Simulation summary

Formula; System; Method; Remark; E_B(N 1s) (adsorbate-free surface E_vac = 0, calibrated to one experimental line) [eV]; ΔBE(N 1s) vs. the substrate peak [eV]
β-Si3N4(0001) (6.0 NH2/nm², 6.0 NH/nm²); "N atom (in C4H13N2Si; bonded to H, C and Si; donating an H bond to N) of the adsorbed product of the step N-SiH2(NHtBu)* + NH2 → N-SiH(NH2)(NHtBu)* + H (earlier: SiH2(NHtBu)2 binds at N-H and loses NHtBu as tBuNH2), coverage 0.67 per nm²"; PBEsol ΔSCF on r²SCAN+rVV10 geometries; "its lab check passed, but had no case like this; the product may have lower forms"; 402.04; 1.49